Simulation summary

tetragonal Fe4Co4Ni5 (space group I4/m) | DFT (PBEsol) | magnetic moment: 1.6 μB per atom
trigonal MgHgZnS3 (space group P3m1), In atom occupying a Hg lattice site (site 2 of 2), on 1 of 8 sublattice sites | DFT (r2SCAN) | lattice constant a: 3.996 Å | lattice constant c: 19.81 Å | mean distance from the doped site to its 4 nearest neighbours: 2.504 Å | change in volume per atom: 0.755 %